Simulation summary

Cd3PCl3 [Pm], Zn substituting for Cd (site 2 of 3), 1 in 12 / GGA-PBEsol / theoretical largest eigenvalue gap in the neighborhood of the Fermi level 1.123 eV / theoretical E_gap (HOMO-LUMO) 1.123 eV [observed: undoped Cd3PCl3 (phase not stated): optical gap 2.7 eV (UV-visible absorption)]
AgCd2AlTe4 [I-42m] / HSE / theoretical bandgap 1.79 eV
Ru2Rh3Pt4(100) surface [C2/m], 10.9-Å-thick slab / r2SCAN+SOC (remark: doubtful: it includes the strain energy of another functional's geometry) / surface formation energy 2.90 J m-2
Ca2AgIn5 [I4/mmm], neutral In interstitial, 32-atom cell, from the pure elements / PET-OMat-S (machine-learned potential) / ΔEf -0.49 eV
LaFeSi2(100) surface [Cmcm], 8.2-Å-thick slab / HSE / density of electronic states g(E) within roughly 0.2 eV on either side of the Fermi level 0.300 states/eV per atom / spin polarization near EF 28.86 % / maximum site-projected spin moment 2.968 Bohr magnetons
Cd2SeTe(110) surface [Pmn2_1], 8.0-Å-thick slab / HSE06@PBE / IP 5.91 eV
Hf2TaGe2(101) surface [P4/mbm], 9.8-Å-thick slab / GGA-PBEsol / work function 3.97 eV
AgInSe2O8 [C2/m], point defect Se_i⁰, 36-atom cell, chemical potentials of the pure elements / r²SCAN / ΔEf 1.21 eV
Sr2Ag4SnGe3 [P-4m2], point defect Ge_Ag⁰ (site 3 of 3), simulation box of 30 atoms / r²SCAN / average outward breathing displacement of the defect's nearest neighbours -0.018 Å / maximum host-atom displacement 0.062 Å
Pd2CuAl [I4/mmm] / r²SCAN / E_form -0.65 eV atom⁻¹
Au2SnBi(11-20) surface [P-6m2], 6.7-Å-thick slab / r2SCAN+SOC / density of electronic states g(E) within roughly 0.2 eV on either side of the Fermi level 0.537 states/eV per atom
Ga2Si2O7(110) surface [C2/m], 4.8-Å-thick slab / GGA-PBEsol / IP 7.75 eV